Computed values

ordered Zn₀.₅Hg₀.₅Te in P3m1, no. 156, (11-20) in-plane biaxial strain of +1.5% / HSE06 / calculated smallest valence-to-conduction band gap at the same k-point: 0.547 eV / E_strained − E_unstrained: 3.295 meV/atom / half-trace of the in-plane stress tensor (compression negative): 1.153 GPa